{"formula": "wurtzite AlN", "sg": "P63mc", "case": "Mg on Al's site next to Sc on Al's site, charge 0, spin 1/2, about Cs symmetry, nucleus: Sc with 4 N at 2.04 to 2.05 Å, part of the defect, 4.98 Å from the atom with the most spin", "xc": "HSE06", "remark": "not checked against measurements", "quadrupole coupling eQVzz/h of ⁴⁵Sc [MHz]": -9.37, "field-gradient asymmetry η": 0.12}
{"formula": "NHN* dissociation to N₂* + H* at the (100) surface of rhodium", "xc": "rev-vdW-DF2", "remark": "this method missed its lab check", "activation barrier from the adsorbed reactant [eV]": 0.83}
{"formula": "diamond cubic Si", "sg": "Fd-3m", "case": "B on Si's site next to interstitial C, net spin 0 μB at charge +1 and 1 μB at charge 0", "xc": "HISS", "remark": "one vibration describes it poorly; from an extrapolated curve; such barriers missed their lab check, and real ones can be far lower", "classical capture barrier from the configuration-coordinate curves (electron capture at charge +1) [eV]": 0.51}
{"formula": "monoclinic hafnium(IV) oxide", "sg": "P2₁/c, no. 14", "case": "pair made of lutetium replacing hafnium and carbon replacing oxygen, charge 0, spin 1/2, on the O site with 3 Hf at a mean 2.08 Å, about C1 symmetry, nucleus: O with 3 Hf at 2.04 to 2.13 Å, 2.72 Å from the atom with the most spin", "xc": "PBEsol on HSE06 geometries", "isotropic ¹⁷O hyperfine coupling a [MHz]": -7.33, "axial ¹⁷O hyperfine coupling b (A∥ = a + 2b) [MHz]": -4.57, "net spin on the atom (in its Voronoi cell) [electrons]": 0.037}
{"formula": "monoclinic (P21/c) ZrO2 with Nd on 6.25% of the cation sites and compensating vacancies on 1.56% of the O sites", "case": "clamped to the polar phase's (111) plane at +2% biaxial strain, in its own lowest orientation, one quasi-random Zr30Nd2O63 cell", "xc": "r²SCAN+rVV10", "density [g/cm³]": 6.068, "effective polar phonon frequency [cm-1]": 327}
{"formula": "silicon ad-atom on a free-standing InSe sheet one layer thick", "xc": "r²SCAN+rVV10", "remark": "a further charge may be stable", "most stable charge with Fermi level in mid gap [e]": 1}
{"formula": "an extra Co atom in amorphous MgSiO3", "case": "charge -1, mean over cells' lowest sites", "xc": "r2SCAN", "remark": "a learned potential made the glass", "Bader charge of Co [e]": 0.33, "net spin moment [μB]": 2}
{"formula": "Ti substituting for Al at the coincidence interface of RuAl(110) with Si-terminated 3C-SiC(111)", "case": "A = 1.64 nm² per solute, coincidence lattice of 13:20 surface meshes, azimuthal rotation 16.1°, SiC strained by 0.8% and -1.3%", "xc": "RPBE", "remark": "not checked against measurements; an idealized interface, with no sites tried inside the SiC", "segregation energy from a substitutional site in bulk RuAl (negative if bound) (most stable site) [eV]": -0.06}
{"formula": "Ge(111), with one H on each top Ge atom, after adsorbing 1.6 H per nm²", "case": "removal of one surface atom as GeH2(g), 1.25 nm² cell", "xc": "HSE06//r²SCAN+rVV10", "remark": "not checked against measurements; a rebuilt layer, which a real surface needn't reach; an upper bound", "removal energy (at the easiest site found, with any ligands taken from the surface) [eV]": 3.52}
{"formula": "HF-induced splitting of Zr(OH)₃-OZr(OH)₃ (ZrO₂ model cluster) at its Zr–O bond under aqueous conditions", "case": "pathway other than the lowest located, new ligand first coordinates at the metal center, 2 additional waters treated explicitly, 1 molar etchant", "xc": "PBE0-D3(BJ)/SMD//B3LYP-D4", "remark": "this method missed its lab check; the metal has fewer neighbors than in many solids, so may react far more easily than its film; the metal may hold too few waters; ωB97M-V's barriers on metals are below measured ones; forms with a further bridge, which can be much lower, were left out", "Gibbs energy barrier at 25 °C (largest rise from the reactants or any minimum reached first) [kJ/mol]": 43.6}
{"formula": "Li and Ga co-doped wurtzite ZnO (25% and 25% of cation sites, respectively)", "case": "zero external stress, single Zn₂₄Li₁₂Ga₁₂O₄₈ SQS cell, lowest-lying free (unconstrained) switching path found, 48-f.u. cell", "xc": "LDA", "remark": "not checked against measurements", "switching barrier [meV per formula unit]": 46.8}
{"formula": "Si-Sn co-doped m-HfO₂ (P21/c), 6.25 cat% Si and 6.25 cat% Sn", "case": "fully relaxed Hf₂₈Si₂Sn₂O₆₄ supercell, one special quasi-random structure", "xc": "HSE06 on r²SCAN+rVV10 geometries", "remark": "not checked against measurements; the polar phase is strongly distorted", "energy relative to the polar Pca21 phase [meV per formula unit]": -44.6}
{"formula": "theta-aluminum(III) oxide", "sg": "C2/m, no. 12", "case": "pair made of a vacancy on the aluminum sublattice and magnesium replacing aluminum, charge -1, spin 3/2, on the Al site with 4 O at a mean 1.77 Å and the Al site with 6 O at a mean 1.93 Å, about Cs symmetry, nucleus: O with 3 Al at 1.89 to 1.91 Å and 1 O at 2.17 Å, 5.57 Å from the atom with the most spin", "xc": "HSE06", "remark": "the ground state is unsure", "net p spin on the atom (in its PAW sphere) [electrons]": 0.459}
{"formula": "InGaZnO₄ quenched into the amorphous state at 270 K ps⁻¹", "case": "O atom (neighbours Zn at 2.01 Å (which has 4 O), Zn at 2.03 Å (4 O), Zn at 2.03 Å (4 O), In at 2.06 Å (5 O)), quenched sample no. 5, free of defects, convolved with a 1 eV broadening function, energies calibrated on the observed peak of ZnO", "xc": "r²SCAN with half a core hole", "remark": "not checked against measurements; a learned potential made the glass", "peak cross-section of the O K-edge absorption (1st of 4 peaks) [Mb]": 0.94, "peak cross-section of the O K-edge absorption (2nd of 4 peaks) [Mb]": 0.94, "peak cross-section of the O K-edge absorption (3rd of 4 peaks) [Mb]": 1.18, "peak cross-section of the O K-edge absorption (4th of 4 peaks) [Mb]": 0.46}
{"formula": "4H-SiC", "sg": "P63mc", "case": "Mg on Si's site next to Ti on Si's site, on the quasi-cubic site of Si and the quasi-cubic site of Si, net spin 2 μB at charge 0 and 1 μB at charge -1", "xc": "HISS", "remark": "the spin is unsure; such values missed their lab check", "relaxation energy (charge 0, from the geometry of charge -1) [eV]": 0.41, "Huang Rhys factor (charge 0, from the geometry of charge -1)": 5.8, "effective phonon energy (charge 0, along the 0/-1 configuration coordinate) [meV]": 64, "relaxation energy (charge -1, from the geometry of charge 0) [eV]": 0.46, "Huang Rhys factor (charge -1, from the geometry of charge 0)": 6.1, "effective phonon energy (charge -1, along the 0/-1 configuration coordinate) [meV]": 69}
{"formula": "isolated Ni adatom on Ta(110) under 3% biaxial compressive strain", "xc": "transition-state theory on PBEsol with r²SCAN+rVV10's prefactor", "remark": "not checked against measurements", "rate per path of hopping in the easiest direction (25 °C) [s⁻¹]": 20000, "rate per path of hopping in the easiest direction (100 °C) [s⁻¹]": 790000, "rate per path of hopping in the easiest direction (250 °C) [s⁻¹]": 5.3e+07, "rate per path of hopping in the easiest direction (400 °C) [s⁻¹]": 5.5e+08}
{"formula": "amorphous In-Ga-Zn oxide (In:Ga:Zn = 1:3:6)", "case": "Zn atom (bonded to 4 O; 3.42 Å from the defect) at interstitial H (charge -1; as a hydroxyl; nearest metals Zn at 2.5 Å, Ga at 2.5 Å, Zn at 2.5 Å, Ga at 2.7 Å and Zn at 3.0 Å)", "xc": "r2SCAN", "remark": "not checked against measurements; a learned potential made the glass; metals trap two of the electrons, and in HSE06 such forms are almost never as stable as charge +1; includes a lasting rearrangement of the glass; without the cell's charged background, about 0.2 eV higher per unit of positive charge; with the core hole its sign may differ", "initial-state Zn 1s binding-energy shift (relative to its element's mean in the defect-free film) [eV]": 0.32, "initial-state Zn 1s binding-energy shift (relative to the same atom without the defect) [eV]": 0.03}
{"formula": "hydroxylated hexagonal La2O3(0001), with 10.0 OH per nm²", "case": "reaction O-H* + O-AlCl2* → (O)2AlCl* + HCl (later ligand exchange; following O-H* + AlCl3 → O-AlCl2* + HCl; the grafted Al is bonded to one O and one OH of the surface), 1.20 nm² cell", "xc": "RPBE//r²SCAN+rVV10", "remark": "r2SCAN+rVV10 missed its lab check on barriers; the products lie above the transition state; the saddle covers only part of the step", "overall barrier (largest rise from any state to a later one, desorption included) [eV]": 1.52}
{"formula": "NH₂ at an tellurium site in freestanding monolayer 2H-MoTe₂", "xc": "r²SCAN+rVV10", "remark": "the same atoms are lower as another defect; such values missed their lab check", "transition level above valence band (0/-1) [eV]": 1.22, "transition level below conduction band (0/-1) [eV]": -0.04, "transition level relative to the vacuum level (0/-1) [eV]": -3.86, "transition level above valence band (-1/-2) [eV]": 1.77, "transition level below conduction band (-1/-2) [eV]": -0.60, "transition level relative to the vacuum level (-1/-2) [eV]": -3.31}
{"formula": "gas-phase ligand exchange between Al(CH₃)₂Cl and BBr₃ to form Al(CH₃)BrCl and BBr₂CH₃", "xc": "ωB97X-D3(BJ)", "Al-C distance (reacting bond in the first reactant) [Å]": 1.94, "Al-C Mayer bond order (reacting bond in the first reactant)": 1.10, "Hirshfeld charge on the Al in the first reactant [e]": 0.58, "B-Br distance (reacting bond in the second reactant) [Å]": 1.89, "B-Br Mayer bond order (reacting bond in the second reactant)": 1.38, "Hirshfeld charge on the B in the second reactant [e]": 0.09}
{"formula": "ordered Hf₀.₅Zr₀.₅O₂", "sg": "Pc, no. 7", "case": "pair made of a vacancy on the oxygen sublattice and strontium replacing hafnium, polar orthorhombic phase, Hf and Zr in alternate (001) planes, charge +1, spin 1/2, on the O site with 2 Hf and 1 Zr at a mean 2.11 Å, about C1 symmetry, nucleus: Sr with 7 O at 2.30 to 2.72 Å, part of the defect, 2.65 Å from the atom with the most spin", "xc": "r²SCAN on HSE06 geometries", "remark": "this charge is never the stable one", "quadrupole coupling eQVzz/h of ⁸⁷Sr [MHz]": -121, "net spin on the atom (in its Voronoi cell) [electrons]": 0.007}
{"formula": "amorphous In₂O₃ with an amorphous HfO₂ overlayer", "case": "O vacancy with 2 N in place of 2 O beside it (charge +6; 0.7 Å into the amorphous In2O3 from the interface; nearest its centre are O at 1.1 Å, Hf at 1.2 Å and N at 2.1 Å) in a stack", "xc": "PBEsol on HSE06 geometries", "remark": "atoms' shifts narrowly missed their lab check; one small model of the interface; includes a wider rearrangement of the stack; an unsure alignment; atoms move off their sites; the defect has rebonded away from its first site", "initial-state O 1s binding-energy shift caused by the defect (one atom 2.8 Å from the defect's centre) [eV]": 3.22, "initial-state In 3d binding-energy shift caused by the defect (one atom 2.9 Å from the defect's centre, the lower in value of 2 sorts there) [eV]": 0.85, "initial-state In 3d binding-energy shift caused by the defect (one atom 2.9 Å from the defect's centre, the higher in value of 2 sorts there) [eV]": 1.30, "initial-state In 3d binding-energy shift caused by the defect (one atom 3.1 Å from the defect's centre) [eV]": -0.06, "initial-state O 1s binding-energy shift caused by the defect (one atom 3.5 Å from the defect's centre) [eV]": 0.55, "initial-state Hf 4f binding-energy shift caused by the defect (one atom 3.6 Å from the defect's centre) [eV]": 0.38}
{"formula": "initially bare InP(110), after adsorbing 16.3 Br per nm²", "case": "1.47 nm² cell", "xc": "RPBE//r²SCAN+rVV10", "remark": "a lower structure may exist; a rebuilt layer, which a real surface needn't reach; r2SCAN+rVV10 missed its lab check on level shifts", "shift of the vacuum level from the unmodified surface (against the potential deep in the slab) [eV]": 1.38}
{"formula": "amorphous SiO2 of low density", "case": "one NO molecule, at one cell's bottleneck, centred 3.44 Å from the nearest atom of the undisturbed glass, closest contact O to O 3.07 Å, at the transition state", "xc": "r²SCAN+rVV10", "remark": "the glass is a bond-switching model; the search can miss sites where the gas takes an electron or reacts; what the saddle joins is unconfirmed; the top is approximate, as no saddle converged", "Bader charge of the molecule [e]": 0.00, "share of the free molecule's spin that stays on it": 0.99, "bond length in the molecule [Å]": 1.166, "largest displacement of an atom of the glass [Å]": 0.04, "strain energy of the glass [eV]": 0.00}